Relaxed structures from a DFT study of a neutral Pb atom on Si's site in clean Si(001)-2×1, with its top layer of Ge

They can include metastable forms and reference structures, such as a clean host or a free molecule. Learned potentials proposed many of the starting structures, and made any amorphous part.

A slab (Ge16H32PbSi207), relaxed in r2SCAN+rVV10 with the first 64 atoms held:
256
Lattice="15.3748 0 0 0 15.3748 0 0 0 32.5" pbc="T T F"
H 1.133 1.922 6
H 2.711 1.922 6
H 4.977 1.922 6
H 6.554 1.922 6
H 8.82 1.922 6
H 10.398 1.922 6
H 12.664 1.922 6
H 14.242 1.922 6
H 1.133 5.766 6
H 2.711 5.766 6
H 4.977 5.766 6
H 6.554 5.766 6
H 8.82 5.766 6
H 10.398 5.766 6
H 12.664 5.766 6
H 14.242 5.766 6
H 1.133 9.609 6
H 2.711 9.609 6
H 4.977 9.609 6
H 6.554 9.609 6
H 8.82 9.609 6
H 10.398 9.609 6
H 12.664 9.609 6
H 14.242 9.609 6
H 1.133 13.453 6
H 2.711 13.453 6
H 4.977 13.453 6
H 6.554 13.453 6
H 8.82 13.453 6
H 10.398 13.453 6
H 12.664 13.453 6
H 14.242 13.453 6
Si 0 1.922 6.968
Si 3.844 1.922 6.968
Si 7.687 1.922 6.968
Si 11.531 1.922 6.968
Si 0 5.766 6.968
Si 3.844 5.766 6.968
Si 7.687 5.766 6.968
Si 11.531 5.766 6.968
Si 0 9.609 6.968
Si 3.844 9.609 6.968
Si 7.687 9.609 6.968
Si 11.531 9.609 6.968
Si 0 13.453 6.968
Si 3.844 13.453 6.968
Si 7.687 13.453 6.968
Si 11.531 13.453 6.968
Si 0 0 8.327
Si 3.844 0 8.327
Si 7.687 0 8.327
Si 11.531 0 8.327
Si 0 3.844 8.327
Si 3.844 3.844 8.327
Si 7.687 3.844 8.327
Si 11.531 3.844 8.327
Si 0 7.687 8.327
Si 3.844 7.687 8.327
Si 7.687 7.687 8.327
Si 11.531 7.687 8.327
Si 0 11.531 8.327
Si 3.844 11.531 8.327
Si 7.687 11.531 8.327
Si 11.531 11.531 8.327
Si 5.766 -0.001 9.688
Si 9.608 -0.001 9.683
Si 1.921 3.843 9.682
Si 5.766 3.843 9.688
Si 9.61 3.843 9.683
Si 13.454 3.843 9.687
Si 1.921 7.688 9.682
Si 5.765 7.688 9.688
Si 9.609 7.688 9.683
Si 13.454 7.688 9.687
Si 1.92 11.536 9.678
Si 5.766 11.532 9.688
Si 9.609 11.532 9.683
Si 13.455 11.536 9.684
Si 1.919 15.37 9.678
Si 13.455 15.37 9.684
Si 1.914 1.914 11.029
Si 5.765 1.92 11.05
Si 9.609 1.92 11.039
Si 13.461 1.915 11.04
Si 1.92 5.765 11.038
Si 5.764 5.765 11.049
Si 9.611 5.765 11.039
Si 13.455 5.766 11.048
Si 1.914 9.617 11.03
Si 5.765 9.611 11.05
Si 9.609 9.611 11.039
Si 13.461 9.616 11.04
Si 1.922 13.453 11.042
Si 9.609 13.453 11.043
Si 5.766 13.453 11.052
Si 13.453 13.453 11.052
Si 0.007 1.919 12.405
Si 3.826 1.907 12.388
Si 7.694 1.922 12.407
Si 11.537 1.908 12.388
Si 0.006 5.765 12.407
Si 3.835 5.765 12.402
Si 7.693 5.765 12.402
Si 11.528 5.766 12.402
Si 0.007 9.612 12.405
Si 3.826 9.624 12.388
Si 7.693 9.609 12.408
Si 11.537 9.624 12.388
Si 0.006 13.453 12.407
Si 3.838 13.454 12.408
Si 7.693 13.453 12.409
Si 11.525 13.454 12.408
Si 3.812 3.823 13.739
Si 11.537 3.825 13.739
Si 3.819 7.707 13.739
Si 11.544 7.707 13.739
Si 0.014 -0.001 13.768
Si 3.838 0 13.769
Si 7.7 0.001 13.77
Si 11.526 0 13.768
Si 0.007 3.841 13.766
Si 7.694 3.846 13.766
Si 0.014 7.689 13.765
Si 7.7 7.683 13.765
Si 0.006 11.532 13.768
Si 3.83 11.532 13.767
Si 7.693 11.53 13.77
Si 11.519 11.532 13.767
Si 1.926 0 15.149
Si 5.77 0.001 15.113
Si 13.459 -0.001 15.109
Si 1.917 3.843 15.148
Si 5.734 3.816 15.071
Si 9.633 3.819 15.112
Si 13.451 3.842 15.107
Si 1.925 7.689 15.147
Si 5.743 7.712 15.071
Si 9.641 7.712 15.111
Si 13.46 7.69 15.106
Si 1.918 11.533 15.149
Si 5.76 11.53 15.111
Si 13.449 11.533 15.109
Si 9.614 0.001 15.15
Si 9.605 11.53 15.15
Si 5.591 5.764 16.337
Si 9.78 5.765 16.397
Si 1.922 1.922 16.518
Si 5.763 1.923 16.469
Si 9.612 1.923 16.522
Si 13.455 1.921 16.461
Si 1.901 5.767 16.52
Si 13.478 5.766 16.461
Si 1.92 9.61 16.517
Si 5.76 9.608 16.465
Si 9.61 9.607 16.522
Si 13.454 9.61 16.46
Si 1.922 13.454 16.521
Si 5.766 13.453 16.467
Si 9.609 13.453 16.52
Si 13.453 13.454 16.465
Si 11.563 1.918 17.85
Si 11.562 9.613 17.849
Si 3.87 1.919 17.855
Si 7.659 1.876 17.86
Si 15.347 1.922 17.851
Si 3.832 5.765 17.855
Pb 7.657 5.761 17.866
Si 11.606 5.765 17.852
Si 15.348 5.769 17.856
Si 3.869 9.613 17.854
Si 15.345 9.611 17.851
Si 7.654 9.651 17.854
Si 3.873 13.452 17.855
Si 7.66 13.452 17.857
Si 11.559 13.452 17.853
Si 15.346 13.456 17.854
Si 3.869 -0.001 19.217
Si 11.555 0 19.214
Si 15.308 0.004 19.215
Si 3.915 3.839 19.216
Si 11.599 3.837 19.211
Si 15.352 3.843 19.212
Si 3.872 7.693 19.214
Si 11.552 7.693 19.208
Si 15.308 7.693 19.216
Si 3.909 11.532 19.218
Si 7.66 11.55 19.219
Si 11.595 11.531 19.214
Si 15.349 11.531 19.212
Si 7.62 15.351 19.225
Si 7.667 3.66 19.359
Si 7.613 7.866 19.351
Si 1.897 0.002 20.483
Si 1.949 3.842 20.481
Si 9.67 3.805 20.533
Si 1.9 7.692 20.482
Si 9.607 7.716 20.522
Si 1.944 11.532 20.481
Si 9.633 11.524 20.484
Si 9.588 15.371 20.49
Si 13.424 0.004 20.662
Si 5.764 3.811 20.716
Si 13.48 3.844 20.662
Si 5.707 7.722 20.718
Si 13.421 7.694 20.662
Si 5.787 11.533 20.674
Si 13.477 11.533 20.661
Si 5.734 15.372 20.675
Si 1.928 1.922 21.83
Si 1.924 5.767 21.818
Si 9.604 5.764 21.824
Si 1.925 9.613 21.83
Si 9.609 13.444 21.82
Si 1.917 13.453 21.822
Si 9.638 1.89 21.878
Si 9.637 9.626 21.867
Si 13.45 5.769 22.05
Si 13.446 13.455 22.049
Si 5.743 1.899 22.102
Si 13.455 1.924 22.06
Si 5.768 5.767 22.069
Si 5.744 9.634 22.105
Si 13.449 9.615 22.061
Si 5.758 13.452 22.068
Si 0.078 1.79 23.324
Si 7.762 1.78 23.349
Si 3.761 5.644 23.328
Si 11.451 5.655 23.32
Si 0.076 5.892 23.314
Si 7.769 5.89 23.332
Si 0.074 9.479 23.322
Si 7.766 9.486 23.344
Si 3.752 13.329 23.335
Si 11.448 13.339 23.316
Si 0.066 13.579 23.316
Si 7.767 13.578 23.325
Si 3.751 2.039 23.361
Si 11.488 2.055 23.377
Si 3.748 9.764 23.363
Si 11.476 9.77 23.368
Ge 0.932 3.843 24.137
Ge 8.624 3.836 24.144
Ge 2.898 7.696 24.143
Ge 10.605 7.71 24.146
Ge 0.921 11.533 24.142
Ge 10.611 0.013 24.165
Ge 8.632 11.535 24.157
Ge 2.875 15.369 24.16
Ge 3.308 3.856 24.946
Ge 11.005 3.872 24.943
Ge 0.516 7.682 24.929
Ge 8.223 7.685 24.942
Ge 0.494 15.366 24.936
Ge 3.288 11.553 24.963
Ge 11.016 11.572 24.965
Ge 8.217 15.36 24.953

A slab (Ge16H32PbSi207), relaxed in r2SCAN+rVV10 with the first 64 atoms held:
256
Lattice="15.3748 0 0 0 15.3748 0 0 0 32.5" pbc="T T F"
H 1.133 1.922 6
H 2.711 1.922 6
H 4.977 1.922 6
H 6.554 1.922 6
H 8.82 1.922 6
H 10.398 1.922 6
H 12.664 1.922 6
H 14.242 1.922 6
H 1.133 5.766 6
H 2.711 5.766 6
H 4.977 5.766 6
H 6.554 5.766 6
H 8.82 5.766 6
H 10.398 5.766 6
H 12.664 5.766 6
H 14.242 5.766 6
H 1.133 9.609 6
H 2.711 9.609 6
H 4.977 9.609 6
H 6.554 9.609 6
H 8.82 9.609 6
H 10.398 9.609 6
H 12.664 9.609 6
H 14.242 9.609 6
H 1.133 13.453 6
H 2.711 13.453 6
H 4.977 13.453 6
H 6.554 13.453 6
H 8.82 13.453 6
H 10.398 13.453 6
H 12.664 13.453 6
H 14.242 13.453 6
Si 0 1.922 6.968
Si 3.844 1.922 6.968
Si 7.687 1.922 6.968
Si 11.531 1.922 6.968
Si 0 5.766 6.968
Si 3.844 5.766 6.968
Si 7.687 5.766 6.968
Si 11.531 5.766 6.968
Si 0 9.609 6.968
Si 3.844 9.609 6.968
Si 7.687 9.609 6.968
Si 11.531 9.609 6.968
Si 0 13.453 6.968
Si 3.844 13.453 6.968
Si 7.687 13.453 6.968
Si 11.531 13.453 6.968
Si 0 0 8.327
Si 3.844 0 8.327
Si 7.687 0 8.327
Si 11.531 0 8.327
Si 0 3.844 8.327
Si 3.844 3.844 8.327
Si 7.687 3.844 8.327
Si 11.531 3.844 8.327
Si 0 7.687 8.327
Si 3.844 7.687 8.327
Si 7.687 7.687 8.327
Si 11.531 7.687 8.327
Si 0 11.531 8.327
Si 3.844 11.531 8.327
Si 7.687 11.531 8.327
Si 11.531 11.531 8.327
Si 1.922 0 9.685
Si 5.765 0 9.69
Si 9.61 0 9.685
Si 13.453 0 9.69
Si 1.922 3.844 9.686
Si 5.755 3.828 9.675
Si 9.619 3.827 9.67
Si 13.452 3.845 9.692
Si 1.922 7.687 9.687
Si 5.768 7.687 9.69
Si 9.607 7.687 9.685
Si 13.453 7.687 9.692
Si 1.922 11.531 9.686
Si 5.755 11.547 9.675
Si 9.619 11.547 9.67
Si 13.452 11.53 9.692
Si 1.921 1.922 11.044
Si 9.61 1.918 11.047
Si 5.742 5.741 11.024
Si 9.633 5.742 11.014
Si 1.922 5.765 11.047
Si 1.922 9.609 11.047
Si 5.742 9.633 11.024
Si 9.633 9.633 11.014
Si 1.921 13.453 11.044
Si 9.61 13.457 11.047
Si 5.765 1.918 11.057
Si 13.454 1.922 11.054
Si 13.452 5.766 11.058
Si 13.452 9.609 11.057
Si 5.765 13.457 11.057
Si 13.454 13.453 11.054
Si 7.693 5.597 12.296
Si 7.693 9.777 12.295
Si 0.006 1.921 12.412
Si 3.836 1.921 12.412
Si 7.693 1.897 12.416
Si 11.527 1.921 12.412
Si 0.006 5.766 12.415
Si 3.837 5.763 12.417
Si 11.525 5.763 12.418
Si 0.006 9.608 12.415
Si 3.837 9.613 12.417
Si 11.525 9.613 12.418
Si 0.006 13.453 12.412
Si 3.836 13.455 12.412
Si 7.693 13.477 12.416
Si 11.527 13.455 12.412
Si 0.006 0 13.775
Si 3.83 0.001 13.775
Si 7.693 0 13.783
Si 11.52 0 13.775
Si 0.013 3.843 13.775
Si 3.834 3.84 13.776
Si 7.701 3.799 13.776
Si 11.53 3.84 13.776
Si 0.006 7.687 13.778
Si 3.783 7.688 13.779
Pb 7.696 7.687 13.794
Si 11.563 7.688 13.781
Si 0.013 11.531 13.774
Si 3.834 11.535 13.776
Si 11.53 11.535 13.776
Si 7.701 11.575 13.776
Si 5.758 0 15.121
Si 13.449 0 15.118
Si 5.765 3.845 15.116
Si 13.46 3.843 15.12
Si 13.472 7.687 15.124
Si 5.765 11.53 15.117
Si 13.46 11.532 15.12
Si 1.917 0 15.157
Si 9.609 0 15.159
Si 1.924 3.843 15.159
Si 9.619 3.845 15.156
Si 1.893 7.688 15.164
Si 1.923 11.532 15.159
Si 9.619 11.53 15.156
Si 5.58 7.688 15.253
Si 9.786 7.687 15.296
Si 1.921 1.921 16.528
Si 5.763 1.924 16.473
Si 9.613 1.923 16.528
Si 13.455 1.921 16.473
Si 5.735 5.738 16.515
Si 1.92 5.762 16.533
Si 13.456 5.762 16.477
Si 1.92 9.613 16.532
Si 5.735 9.637 16.516
Si 13.456 9.613 16.477
Si 1.921 13.454 16.528
Si 5.762 13.451 16.473
Si 9.613 13.451 16.529
Si 13.454 13.454 16.473
Si 9.643 5.737 16.573
Si 9.643 9.638 16.573
Si 3.869 1.921 17.865
Si 7.659 1.924 17.858
Si 11.564 1.92 17.865
Si 15.346 1.922 17.864
Si 3.851 5.743 17.896
Si 11.585 5.742 17.897
Si 7.66 5.768 17.865
Si 15.347 5.761 17.867
Si 3.851 9.632 17.896
Si 7.66 9.607 17.865
Si 11.584 9.631 17.897
Si 15.346 9.615 17.867
Si 3.869 13.454 17.865
Si 7.659 13.451 17.858
Si 11.564 13.454 17.865
Si 15.346 13.454 17.863
Si 3.908 0 19.225
Si 7.663 0 19.218
Si 11.601 0 19.226
Si 15.35 0 19.224
Si 3.854 3.827 19.247
Si 7.622 3.843 19.223
Si 11.572 3.826 19.248
Si 15.308 3.84 19.23
Si 3.907 7.687 19.229
Si 7.664 7.687 19.226
Si 11.605 7.687 19.23
Si 15.35 7.688 19.223
Si 3.853 11.548 19.247
Si 7.621 11.532 19.223
Si 11.573 11.548 19.248
Si 15.308 11.536 19.23
Si 1.945 0.001 20.495
Si 9.634 -0.001 20.486
Si 1.886 3.835 20.509
Si 9.586 3.84 20.491
Si 1.944 7.689 20.494
Si 9.637 7.686 20.489
Si 1.886 11.544 20.51
Si 9.586 11.533 20.491
Si 5.794 0 20.67
Si 13.483 0 20.678
Si 5.74 3.84 20.674
Si 13.437 3.833 20.693
Si 5.791 7.688 20.673
Si 13.485 7.688 20.68
Si 5.739 11.534 20.675
Si 13.437 11.541 20.693
Si 1.915 1.915 21.847
Si 9.609 1.919 21.832
Si 1.919 5.767 21.836
Si 9.611 5.764 21.831
Si 1.919 9.611 21.836
Si 9.611 9.609 21.829
Si 1.915 13.463 21.848
Si 9.609 13.454 21.832
Si 5.767 1.92 22.066
Si 13.46 1.914 22.082
Si 5.766 5.764 22.064
Si 13.458 5.765 22.073
Si 5.766 9.61 22.064
Si 13.457 9.61 22.073
Si 5.767 13.455 22.066
Si 13.46 13.461 22.082
Si 3.77 1.79 23.337
Si 11.452 1.792 23.335
Si 7.765 2.049 23.334
Si 0.079 5.636 23.343
Si 7.765 5.636 23.33
Si 3.768 5.893 23.332
Si 11.455 5.895 23.334
Si 3.768 9.481 23.332
Si 11.454 9.482 23.333
Si 0.08 9.736 23.343
Si 7.766 9.738 23.329
Si 7.765 13.326 23.333
Si 3.771 13.584 23.336
Si 11.452 13.585 23.336
Si 0.079 2.04 23.356
Si 0.078 13.331 23.357
Ge 8.624 0 24.148
Ge 2.911 3.842 24.146
Ge 10.594 3.844 24.143
Ge 8.624 7.687 24.142
Ge 2.912 11.532 24.145
Ge 10.593 11.533 24.144
Ge 0.941 7.685 24.153
Ge 0.946 15.373 24.175
Ge 11.002 0.001 24.947
Ge 8.215 3.844 24.94
Ge 3.324 7.687 24.943
Ge 11.003 7.689 24.942
Ge 8.214 11.531 24.94
Ge 3.335 -0.001 24.954
Ge 0.534 3.843 24.952
Ge 0.535 11.527 24.952

A slab (Ge16H32PbSi207), relaxed in r2SCAN+rVV10 with the first 64 atoms held:
256
Lattice="15.3748 0 0 0 15.3748 0 0 0 32.5" pbc="T T F"
H 1.133 1.922 6
H 2.711 1.922 6
H 4.977 1.922 6
H 6.554 1.922 6
H 8.82 1.922 6
H 10.398 1.922 6
H 12.664 1.922 6
H 14.242 1.922 6
H 1.133 5.766 6
H 2.711 5.766 6
H 4.977 5.766 6
H 6.554 5.766 6
H 8.82 5.766 6
H 10.398 5.766 6
H 12.664 5.766 6
H 14.242 5.766 6
H 1.133 9.609 6
H 2.711 9.609 6
H 4.977 9.609 6
H 6.554 9.609 6
H 8.82 9.609 6
H 10.398 9.609 6
H 12.664 9.609 6
H 14.242 9.609 6
H 1.133 13.453 6
H 2.711 13.453 6
H 4.977 13.453 6
H 6.554 13.453 6
H 8.82 13.453 6
H 10.398 13.453 6
H 12.664 13.453 6
H 14.242 13.453 6
Si 0 1.922 6.968
Si 3.844 1.922 6.968
Si 7.687 1.922 6.968
Si 11.531 1.922 6.968
Si 0 5.766 6.968
Si 3.844 5.766 6.968
Si 7.687 5.766 6.968
Si 11.531 5.766 6.968
Si 0 9.609 6.968
Si 3.844 9.609 6.968
Si 7.687 9.609 6.968
Si 11.531 9.609 6.968
Si 0 13.453 6.968
Si 3.844 13.453 6.968
Si 7.687 13.453 6.968
Si 11.531 13.453 6.968
Si 0 0 8.327
Si 3.844 0 8.327
Si 7.687 0 8.327
Si 11.531 0 8.327
Si 0 3.844 8.327
Si 3.844 3.844 8.327
Si 7.687 3.844 8.327
Si 11.531 3.844 8.327
Si 0 7.687 8.327
Si 3.844 7.687 8.327
Si 7.687 7.687 8.327
Si 11.531 7.687 8.327
Si 0 11.531 8.327
Si 3.844 11.531 8.327
Si 7.687 11.531 8.327
Si 11.531 11.531 8.327
Si 1.922 0 9.685
Si 5.764 0 9.69
Si 9.61 0 9.685
Si 13.453 0 9.69
Si 1.922 3.844 9.686
Si 5.755 3.827 9.675
Si 9.62 3.827 9.67
Si 13.453 3.844 9.692
Si 1.922 7.687 9.687
Si 5.768 7.687 9.69
Si 9.607 7.687 9.685
Si 13.452 7.687 9.692
Si 1.922 11.531 9.686
Si 5.755 11.547 9.675
Si 9.62 11.548 9.67
Si 13.453 11.53 9.692
Si 1.921 1.922 11.044
Si 9.61 1.918 11.047
Si 5.742 5.742 11.024
Si 9.633 5.741 11.014
Si 1.922 5.765 11.047
Si 1.922 9.609 11.047
Si 5.742 9.633 11.024
Si 9.633 9.634 11.014
Si 1.921 13.453 11.044
Si 9.61 13.457 11.047
Si 5.765 1.918 11.057
Si 13.454 1.922 11.054
Si 13.452 5.766 11.057
Si 13.452 9.609 11.058
Si 5.765 13.457 11.057
Si 13.454 13.453 11.054
Si 7.693 5.597 12.295
Si 7.693 9.777 12.295
Si 0.006 1.922 12.412
Si 3.836 1.92 12.412
Si 7.693 1.897 12.416
Si 11.527 1.92 12.412
Si 0.006 5.766 12.415
Si 3.837 5.763 12.417
Si 11.525 5.763 12.418
Si 0.006 9.609 12.415
Si 3.837 9.613 12.417
Si 11.525 9.612 12.418
Si 0.006 13.453 12.412
Si 3.836 13.455 12.412
Si 7.693 13.477 12.416
Si 11.527 13.455 12.412
Si 0.013 0 13.774
Si 3.837 0 13.776
Si 7.701 0 13.782
Si 11.527 0 13.776
Si 0.006 3.843 13.775
Si 3.827 3.841 13.775
Si 7.693 3.799 13.777
Si 11.523 3.841 13.775
Si 0.014 7.687 13.777
Si 3.791 7.688 13.779
Pb 7.707 7.687 13.792
Si 11.571 7.688 13.782
Si 0.006 11.531 13.775
Si 3.827 11.535 13.775
Si 11.522 11.535 13.775
Si 7.693 11.575 13.777
Si 5.768 0 15.12
Si 13.459 0 15.117
Si 5.756 3.845 15.117
Si 13.451 3.843 15.12
Si 13.482 7.688 15.124
Si 5.756 11.53 15.116
Si 13.451 11.532 15.12
Si 1.925 0 15.157
Si 9.617 0 15.159
Si 1.916 3.843 15.159
Si 9.611 3.845 15.156
Si 1.902 7.687 15.163
Si 5.593 7.688 15.25
Si 1.916 11.532 15.159
Si 9.611 11.53 15.156
Si 9.796 7.687 15.297
Si 1.921 1.921 16.528
Si 5.763 1.924 16.472
Si 9.613 1.923 16.529
Si 13.455 1.921 16.472
Si 5.734 5.739 16.514
Si 1.92 5.762 16.532
Si 13.456 5.762 16.476
Si 1.92 9.613 16.533
Si 5.735 9.636 16.514
Si 13.456 9.613 16.476
Si 1.921 13.454 16.528
Si 5.763 13.451 16.473
Si 9.613 13.451 16.528
Si 13.454 13.454 16.472
Si 9.642 5.736 16.573
Si 9.642 9.638 16.574
Si 3.87 1.922 17.864
Si 7.659 1.922 17.858
Si 11.564 1.921 17.864
Si 15.346 1.92 17.863
Si 3.851 5.742 17.896
Si 11.584 5.741 17.896
Si 7.659 5.769 17.864
Si 15.346 5.762 17.866
Si 3.851 9.632 17.896
Si 7.659 9.606 17.865
Si 11.584 9.633 17.897
Si 15.346 9.613 17.867
Si 3.869 13.453 17.864
Si 7.659 13.453 17.858
Si 11.564 13.453 17.864
Si 15.346 13.455 17.863
Si 3.866 0 19.223
Si 7.621 0 19.219
Si 11.558 0 19.223
Si 15.308 0 19.226
Si 3.896 3.827 19.248
Si 7.663 3.843 19.221
Si 11.615 3.826 19.249
Si 15.35 3.839 19.227
Si 3.864 7.688 19.229
Si 7.621 7.687 19.227
Si 11.562 7.687 19.228
Si 15.308 7.687 19.224
Si 3.896 11.548 19.248
Si 7.663 11.532 19.221
Si 11.615 11.548 19.249
Si 15.35 11.536 19.228
Si 1.895 0.001 20.494
Si 9.584 0 20.486
Si 1.936 3.833 20.508
Si 9.635 3.841 20.49
Si 1.893 7.688 20.496
Si 9.587 7.687 20.489
Si 1.936 11.543 20.508
Si 9.635 11.534 20.49
Si 5.739 0 20.67
Si 13.428 -0.001 20.677
Si 5.793 3.841 20.675
Si 13.492 3.833 20.693
Si 5.737 7.687 20.674
Si 13.43 7.687 20.679
Si 5.793 11.535 20.675
Si 13.492 11.542 20.693
Si 1.914 1.915 21.848
Si 9.609 1.92 21.831
Si 1.919 5.765 21.837
Si 9.611 5.764 21.83
Si 1.918 9.612 21.837
Si 9.611 9.61 21.829
Si 1.914 13.462 21.847
Si 9.608 13.455 21.832
Si 5.767 1.92 22.066
Si 13.461 1.913 22.081
Si 5.766 5.764 22.064
Si 13.457 5.764 22.072
Si 5.766 9.61 22.064
Si 13.457 9.609 22.072
Si 5.767 13.455 22.066
Si 13.461 13.461 22.082
Si 7.765 1.792 23.333
Si 3.769 2.048 23.335
Si 11.453 2.047 23.334
Si 3.768 5.635 23.333
Si 11.455 5.636 23.333
Si 0.079 5.893 23.343
Si 7.765 5.894 23.331
Si 0.078 9.479 23.343
Si 7.766 9.482 23.329
Si 3.768 9.738 23.332
Si 11.454 9.737 23.332
Si 3.769 13.326 23.336
Si 11.453 13.325 23.335
Si 7.765 13.584 23.335
Si 0.078 1.782 23.358
Si 0.079 13.591 23.358
Ge 10.59 -0.001 24.148
Ge 8.624 3.844 24.144
Ge 2.91 7.687 24.146
Ge 10.593 7.686 24.143
Ge 8.624 11.532 24.143
Ge 2.914 -0.001 24.158
Ge 0.937 3.84 24.153
Ge 0.937 11.532 24.153
Ge 8.211 0.001 24.946
Ge 3.32 3.843 24.944
Ge 11.004 3.842 24.942
Ge 8.214 7.689 24.939
Ge 3.321 11.53 24.944
Ge 11.004 11.53 24.942
Ge 0.537 -0.001 24.977
Ge 0.532 7.686 24.952
